First-principles data

| formula | space group | method | remark | electron effective mass [m₀] |
|---|---|---|---|---|
| Fe3 Si1 Ti2 | P-3m1 | GGA-PBEsol | doubtful | 0.62 |
| Cd1 Hg5 S4 Se2 | P1 | HSE06+D3(BJ) | - | 0.35 |
| Cl5 Sb1 Sr4 | Immm | BLYP | - | 0.38 |
| In1 Li2 S1 Sc1 Se4 Zn1 | Cm | r²SCAN | - | 0.45 |
| Na3InP2 | Ibam | r²SCAN | - | 0.16 |
| Mg1 Rh1 Ti1 Tl1 | F-43m | LDA (VWN) | - | 1.22 |
| Li2SiSSe2 | Cmc21 | GGA-PBEsol | - | 0.52 |
| Al1 P1 S1 Zn1 | R3m | TASK | - | 0.37 |
| Ni1 O4 Pt1 | C2/m | r2SCAN+D3(BJ) | - | 1.11 |
| Mg5S2Se2Te | R3m | HSE | - | 0.24 |
| Li2 Na1 Rb1 Te2 | P4mm | WC | - | 0.24 |
| Ag1 S2 Y1 | P-421m | LDA | - | 0.49 |
| In1 La2 Sb1 Te6 | Cm | vdW-DF3-opt1 | doubtful | 0.44 |
| Pb6HgSe3Te4 | R3m | r²SCAN | - | 0.66 |
| Be1 Na1 P1 | P4/nmm | LAK | - | 0.50 |
| Ag1 Al1 S1 Se3 Zn2 | Cm | r²SCAN | - | 0.16 |